{"compound": "GaCr4Se8", "space_group": "F-43m", "system": "(100) surface", "method": "r2SCAN", "remark": "on (100), nearest to Cr and Se", "r2SCAN dissociative adsorption energy of CH4 (adjacent fragments) [eV]": 1.86}
{"compound": "Zr5Sb4", "space_group": "P63/mcm", "method": "r2SCAN", "D_calc [g/cm³]": 7.81, "formation energy with respect to competing phases [meV/atom]": 49, "cohesive energy Ec [eV per atom]": 5.05, "electronic DOS g(EF) [per eV per atom]": 0.70}
{"compound": "YNbN2", "space_group": "R-3m", "method": "r2SCAN", "compression modulus [GPa]": 242}
{"compound": "Ag2HgGeSe3S", "space_group": "Pmn21", "method": "r2SCAN+rVV10", "formation energy [eV per atom]": -0.2}